Computed values

| Compound | Symmetry | System | experimental value | Functional | Remark | Result |
|---|---|---|---|---|---|---|
| FeCo2Sb | I4/mmm | - | - | HSE06 | doubtful: it relaxed to a cell whose proportions differ from the given one's by over 8% | density of states within about 0.2 eV of the Fermi level 0.290 states/eV per atom; spin polarisation near the Fermi level -56.80 %; largest spin moment on one atom 3.405 μB |
| AgGa2Ge | #123 | - | - | MS-B86bl | - | density of states within about 0.2 eV of the Fermi level 0.364 states/eV per atom |
| CuPd2Zn6 | #189 | - | - | PBEsol | - | lowest optical phonon at the zone centre (negative if imaginary) 35.78 cm⁻¹; resistivity from phonons at 300 K (in the basal plane) 6.232 μΩ cm; resistivity from phonons at 300 K (along c) 12.86 μΩ cm; electron-phonon coupling constant λ 0.309; electrons' mean free path at 300 K 14.56 nm |
| Ag2Au | #139 | +3% (001) biaxial strain, out-of-plane dimension fixed | - | HSE06 | without LO-TO splitting | highest zone-center phonon frequency 122 cm-1 |
| BeTe | P42/mnm | - | BeTe (zinc blende, F-43m): smallest direct gap 4.1 eV (300 K, optical reflection) | r2SCAN | - | calculated smallest direct gap 2.590 eV |
| Br6CdPbTl2 | #146 | same cell size and shape as Tl2SrPbBr6 | - | PBEsol | - | lowest optical phonon at the zone centre (negative if imaginary) 23.59 cm⁻¹; mean electronic relative permittivity 4.670; long-wavelength refractive index (mean over directions) 2.161 |
| Nb2Se | #129 | - | - | r2SCAN+D3(BJ) | - | density of states within about 0.4 eV of the Fermi level 0.540 states/eV per atom; highest zone-centre vibration of the computed cell 263.9 cm⁻¹ |
| In2SnS | I-42d | - | - | r2SCAN | - | bulk modulus 44 GPa |
| Pd2W | #71 | under biaxial strain of +2% in the (001) plane | - | r2SCAN-L | - | density of states within about 0.2 eV of the Fermi level 0.602 states/eV per atom; mean Fermi velocity 4.941 10⁵ m/s; energy relative to the unstrained cell 16.00 meV/atom; mean in-plane stress, positive in tension 8.615 GPa |
| Bi2NiPt | #164 | - | - | LDA | - | density of states within about 0.2 eV of the Fermi level 0.532 states/eV per atom; mean Fermi velocity 7.602 10⁵ m/s |
| CaCdI6Sr | #149 | - | - | rVV10 | - | shear modulus (Hill average) 7.15 GPa; Young's modulus (Hill average) 18.69 GPa; highest zone-centre vibration of the computed cell 176.0 cm⁻¹; energy of mixing from Ca2CdI6 and Sr2CdI6 in the P-31m structure 1.329 meV/atom; Poisson's ratio (Hill average) 0.306 |
| SnReS4 | R3m | - | - | LDA | - | formation energy -0.29 eV/atom |
| Cu2HgSeSnTe3 | #8 | - | - | HSE06 | - | formation energy -0.30 eV/atom |
| Ba2MnO3 | #71 | same cell size and shape as Sr2MnO3 | - | PBEsol | - | net magnetic moment 0.50 μB/atom |
| Cl6KMgP | #149 | under biaxial strain of +2.4% in the (10-10) plane | - | r2SCAN | - | volume 28.1 Å³/atom |
| PbSc | #63 | - | - | HSE06 | - | density of states within about 0.2 eV of the Fermi level 0.442 states/eV per atom; mean Fermi velocity 5.482 10⁵ m/s |
| Zr2TaNbGe2 | P-4m2 | - | - | revTPSS | - | density of states within about 0.2 eV of the Fermi level 0.394 states/eV per atom |
| PbTe (lead monotelluride) | #194 | under uniaxial strain of +0.8% in the [11-20] direction | - | LDA | - | energy relative to the unstrained cell 0.103 meV/atom; uniaxial stress, positive in tension 0.173 GPa |
| WPd2Ag | P4/mmm | +1.5% biaxial strain in the (001) plane | - | HSE06 | - | density of states within about 0.2 eV of the Fermi level 0.352 states/eV per atom; mean Fermi velocity 6.985 10⁵ m/s; energy relative to the unstrained cell 6.980 meV/atom; mean in-plane stress, positive in tension 4.708 GPa |
| CdRu2Y3 | #123 | - | - | PET-OMat-S (machine-learned potential) | - | bulk modulus 74 GPa |
| Ag2PdPt | #22 | - | - | r2SCAN+D3(BJ) | - | density of states within about 0.4 eV of the Fermi level 0.653 states/eV per atom; energy of mixing from PdAg and PtAg in the I41/amd structure 0.099 meV/atom |
| Al3Bi3Cd2Se3Zn | #8 | - | - | SevenNet-0 (machine-learned potential) | without LO-TO splitting | highest zone-center phonon frequency 340 cm-1 |
| Pt2Ta | #63 | under uniaxial strain of +1.5% in the [100] direction | - | PBEsol | - | longest distance from Pt to its first shell of neighbours 3.111 Å; mean transverse strain -0.442 % |
| O8Ru3Zr | #71 | - | - | r2SCAN | - | formation energy -1.71 eV/atom |
| CsO3Cl | R3m | - | - | PBEsol | - | lowest optical phonon at the zone centre (negative if imaginary) 71.37 cm⁻¹ |
| CuW | #123 | same cell size and shape as WIr | - | r2SCAN | - | resistivity times mean free path, ρλ (in the basal plane) 7.410 10⁻¹⁶ Ω m²; resistivity times mean free path, ρλ (along c) 11.40 10⁻¹⁶ Ω m² |
| AlIn3N3Sb | #25 | - | - | PET-OMat-S (machine-learned potential) | - | formation energy 0.03 eV/atom |
| GaInSe2Te2Zn | #5 | - | - | HSE06 | - | highest zone-centre vibration of the computed cell 228.0 cm⁻¹; energy of mixing from ZnIn2Te2Se2 and ZnGa2Te2Se2 in the C2 structure 7.453 meV/atom |
| SeO2 (selenious anhydride) | #41 | - | - | LDA | - | calculated band gap 0.00 eV |
| BeMgSe2 | #8 | - | - | PBEsol | - | calculated band gap 2.67 eV |
| Hg2SeTe5Zn4 | #156 | - | - | r2SCAN | - | lowest optical phonon at the zone centre (negative if imaginary) 18.08 cm⁻¹ |
| CaO6Rh2 | #162 | - | - | r2SCAN+SOC | - | net magnetic moment 0.44 μB/atom |